the reaction H2O* → OH* + H* on Ru(10-15) was studied in RPBE//rev-vdW-DF2, where its transition-state energy relative to the adsorbed reactant equals 0.69 eV and its E<sub>TS</sub> relative to the gas-phase reactant equals 0.29 eV. An In substitutional on Si (InSi) in β-Si<sub>3</sub>N<sub>4</sub> (space group P6<sub>3</sub>/m) (-1 charge state, 1 × 10²⁰ defects per cm³, excluding scattering by free carriers, isotropic average) was studied in PBEsol (partly with r²SCAN force constants) + T-matrix and Boltzmann transport (remark: the same calculation in r2SCAN missed its lab check on dopants that give free carriers; the defect's scattering is probably a little low; may not be converged in the phonon mesh; this method makes the pure crystal's conductivity far too high), where its κ<sub>ph</sub> at room temperature for a 20 nm phonon-boundary scattering length equals 15.3 W/m-K, its κ<sub>ph</sub> at room temperature for a 100 nm phonon-boundary scattering length equals 25.5 W/m-K and its κ<sub>ph</sub> at room temperature for a 1000 nm phonon-boundary scattering length equals 36.5 W/m-K. the gas-phase dissociation GaCl2(NSi2H6)⁺ → GaCl(NSi2H6) + Cl⁺ was studied in ωB97M-V//ωB97X-D3(BJ) (remark: not checked against measurements), where its E<sub>diss</sub> at 0 K equals 7.86 eV. Within rev-vdW-DF2, the CH<sub>2</sub>CCH adsorbate on an ε-TaN(10-11) slab with N termination is found to have a smallest bond length between C of the adsorbate and Ta of the surface of 2.16 angstrom, a d_C–H of the adsorbed species of 1.10 angstrom and a longest C–C bond in the adsorbed species of 1.46 angstrom. An O atom (neighbours Ga at 1.85 Å (which has 4 O), Ga at 1.85 Å (5 O), Ga at 2.08 Å (6 O)) in Ga<sub>2</sub>O<sub>3</sub> with an amorphous structure (defect-free, melt-quenched sample 1, broadened by 1 eV, energy scale aligned to the experimental peak of ZnO) was studied in r²SCAN with a full core hole (remark: such values missed their lab check; a learned potential made the glass), where its O K-edge XANES onset energy at σ = 0.25 Mb equals 532.54 eV, its centre of gravity of the oxygen K-edge X-ray absorption spectrum over 528–548 eV equals 538.73 eV, its position of the 1st of 4 absorption peaks at the O K edge equals 534.9 eV, its photon energy of O K-edge absorption peak 2 of 4 equals 538.9 eV, its O K-edge absorption peak energy (3rd of 4 peaks) equals 540.7 eV and its energy position of peak 4 of 4 in the O K-edge X-ray absorption near-edge structure equals 544.8 eV. Ni(CH3N(CH3)CH2CHN(CH3)CH3) adsorbed on Ni/Si-terminated NiSi(010) (axes b < a < c) was studied in r²SCAN+rVV10//rev-vdW-DF2 (remark: the same calculation in rev-vdW-DF2 missed its lab check), where its ΔE<sub>form</sub> (ref. Ni(s), CH<sub>4</sub>(g), NH<sub>3</sub>(g), H<sub>2</sub>(g)) equals 4.29 eV. Within ωB97M-V/SMD//B3LYP-D4 with 12 explicit outer waters, the aqueous equilibrium [WO3(H3SiO4)]⁻ + H2O ⇌ [WO3(H2SiO4)(H2O)]²⁻ + H⁺ (ligand, in any protonation state: silicate) (remark: this method missed its lab check; the method's mean absolute error on like measurements is 1.6 log units) is found to have a −log₁₀ K<sub>a</sub> (T = 25 °C) of 13.4 and a Δ<sub>r</sub>G° at 25 °C of 76.5 kJ mol⁻¹. Within LDA, wurtzite GaN with Sc on 8.33% of the cation sites ((0001) film at 0% biaxial strain, one quasi-random Ga44Sc4N48 cell, uniform polarization reversal through the layered hexagonal structure) is found to have a switched charge density along c divided by two (P<sub>s</sub>) of 132.8 μC/cm². an extra O atom in amorphous Ti35Al15N50 (in one cell, at the highest saddle of the easiest endless path, with nearby atoms Ti 1.80, Ti 1.94, N 2.41 Å away) was studied in r²SCAN (remark: a learned potential made the glass; no mode is imaginary here, as the unstable one also moves the host), where its lowest of the three O vibrational frequencies with host atoms fixed equals 156 1/cm, its partial-Hessian vibrational frequency (only the O atom displaced, middle of three modes) equals 500 1/cm and its ν<sub>max</sub> of the three O modes (host fixed) equals 644 1/cm. Within r²SCAN+rVV10, SiF4 adsorbed on hydroxylated rutile SnO2(110), with 4.7 terminal OH and 4.7 bridging OH per nm² (coverage 0.78 per nm², intact) is found to have a shortest Si_ads–O_surf bond distance of 1.85 angstrom, a shortest O-H···F hydrogen bond length, from surface H to acceptor F of 1.71 angstrom and a largest Si-F bond length change upon adsorption of 0.073 angstrom. Within r²SCAN-D4/SMD//B3LYP-D4 with no outer waters, the aqueous equilibrium [CrO2F3]⁻ + HF ⇌ [CrOF4(OH)]⁻ (remark: not checked against measurements, and ωB97M-V/SMD's mean absolute error on binding constants is 8.1 log units) is found to have a log10 equilibrium constant (25 °C) of -15.6. SiH3(NMe2) adsorbed on Si(100)-(2×1), with one OH and one H on each dimer, and every OH on the same side of the row (coverage 0.85 per nm², intact) was studied in r²SCAN+rVV10 (remark: not checked against measurements), where its adsorption energy E<sub>ads</sub> (negative = exothermic) equals -0.62 eV.